{"compound": "Al2 Cu1 Y1 Zn1", "space_group": "I4mm", "system": "neutral zinc vacancy, 25-site supercell, all Δμ = 0 relative to the elemental phases", "method": "BLYP", "remark": "doubtful: it includes the strain energy of another functional's geometry", "formation enthalpy [eV]": 1.36}
{"compound": "(100) Ge1 Ni3 surface", "space_group": "I4/mmm", "system": "t_film = 7.2 Å", "method": "HISS", "theoretical VBM–CBM gap [eV]": 0.00}
{"compound": "In1 Ir1 Nb1", "space_group": "P-62m", "method": "DFT-PBEsol", "elastic stiffness coefficient c33 [GPa]": 323.8, "elastic stiffness coefficient c44 [GPa]": 88.03, "Poisson's ratio from the Hill-averaged bulk and shear moduli": 0.308, "longitudinal sound speed in the polycrystalline material [km/s]": 5.029, "transverse wave speed c_T in a polycrystalline solid [km/s]": 2.650, "Θ_D (elastic) [K]": 343.8}
{"compound": "(110) Mo1 Ti4 surface", "space_group": "I4/m", "system": "t_film = 10.1 Å", "method": "HSEsol", "remark": "doubtful: it includes the strain energy of another functional's geometry", "surface energy [J/m2]": 1.85}
{"compound": "B1 Fe6 Ge2", "space_group": "P-62m", "method": "DFT (r2SCAN)", "lattice parameter a [Å]": 6.289, "cell length c [Å]": 2.987}
{"compound": "ilmenite nickel(II) titanate", "space_group": "R-3", "system": "bismuth dopant on a titanium site, doped with 25% bismuth", "method": "PBEsol+DMFT", "remark": "not the ground state", "largest screened d-shell local moment in the paramagnetic phase [μ_B]": 1.844, "largest instantaneous d-electron local moment [μ_B]": 1.893}
{"compound": "(10-10) C2 Mo1 V1 surface", "space_group": "P-3m1", "system": "t_film = 5.0 Å", "method": "r2SCAN+D3(BJ)-ATM", "surface energy [J/m2]": 2.38}
{"compound": "full-Heusler Co2MnGa", "system": "magnesium dopant on a cobalt site, on 1 of 16 sublattice sites", "method": "r2SCAN+rVV10", "average DOS within approximately ±0.4 eV of the Fermi level [states/eV per atom]": 0.664, "degree of spin polarisation around E_F [%]": 4.27, "M_tot per cell [μ_B]": 37.47, "largest local magnetic moment (spin contribution) [μ_B]": 3.152}